Simulation summary

Ba1 Nb2 O6 Ta2 [P4/mmm, #123] by r²SCAN -> occupation n_2p per O atom 4.9, centroid of the occupied O 2p PDOS (EF = 0) -6.27 eV
Na1 Nb1 O7 Se2 [Cmc2₁, #36] by r2SCAN+rVV10 -> occupation n_4d per Nb atom 2.6, normalized first moment of the occupied Nb 4d projected density of states about the VBM -4.19 eV, occupation n_4p per Se atom 2.1, normalized first moment of the occupied Se 4p projected density of states about the VBM -4.87 eV, occupation n_2p per O atom 4.9, normalized first moment of the occupied O 2p projected density of states about the VBM -2.78 eV
Ag2 Cl8 Cs3 Pu1 [C2/m, #12] by r2SCAN+U -> occupation n_5p per Cs atom 6.0, normalized first moment of the occupied Cs 5p projected density of states about the VBM -7.61 eV, occupation n_4d per Ag atom 9.9, normalized first moment of the occupied Ag 4d projected density of states about the VBM -2.05 eV, occupation n_6d per Pu atom 1.9, occupation n_5f per Pu atom 5.3
F6 Ga1 K1 Pb1 [P312, #149] by r²SCAN -> occupation n_3p per K atom 6.0, normalized first moment of the occupied K 3p projected density of states about the VBM -10.49 eV, occupation n_6s per Pb atom 1.9, normalized first moment of the occupied Pb 6s projected density of states about the VBM -4.28 eV, occupation n_6p per Pb atom 0.6, normalized first moment of the occupied Pb 6p projected density of states about the VBM -3.11 eV
Fe1 O6 Pd1 Sb1 [P3̄1c, #163] by r2SCAN+U -> occupation n_5p per Sb atom 1.0, normalized first moment of the occupied Sb 5p projected density of states about the VBM -5.17 eV, occupation n_2p per O atom 5.0, normalized first moment of the occupied O 2p projected density of states about the VBM -3.13 eV
Ca3 P2 [C2/m, #12] by r2SCAN+rVV10 -> occupation n_3p per P atom 5.0, normalized first moment of the occupied P 3p projected density of states about the VBM -0.93 eV
At2 In1 Tl1 [R3̄m, #166] by r2SCAN+rVV10 -> occupation n_5p per In atom 1.0, normalized first moment of the occupied In 5p projected density of states about the VBM -3.47 eV, occupation n_6p per At atom 5.1, normalized first moment of the occupied At 6p projected density of states about the VBM -2.32 eV
B1 Ba3 O12 P3 [Ibca, #73] by r²SCAN -> occupation n_5p per Ba atom 5.9, normalized first moment of the occupied Ba 5p projected density of states about the VBM -10.26 eV, occupation n_2p per B atom 1.1, normalized first moment of the occupied B 2p projected density of states about the VBM -7.19 eV, occupation n_3p per P atom 1.1, normalized first moment of the occupied P 3p projected density of states about the VBM -4.98 eV
Be22 W1 [Fd3̄m, #227] by r²SCAN -> occupation n_5d per W atom 5.1, centroid of the occupied W 5d PDOS (EF = 0) -2.67 eV
Ag1 Br5 Pb1 Rb2 [Cmc2₁, #36] by r2SCAN+rVV10 -> occupation n_6p per Pb atom 1.4, occupation n_4p per Br atom 5.6, normalized first moment of the occupied Br 4p projected density of states about the VBM -1.93 eV
Cu7 Mg6 [R3̄m, #166] by r²SCAN -> occupation n_3d per Cu atom 9.8, centroid of the occupied Cu 3d PDOS (EF = 0) -3.07 eV
Sc3Ni [Pnma] by r²SCAN -> occupation n_3d per Sc atom 1.9, centroid of the occupied Sc 3d PDOS (EF = 0) -1.30 eV, occupation n_3d per Ni atom 8.8, centroid of the occupied Ni 3d PDOS (EF = 0) -2.30 eV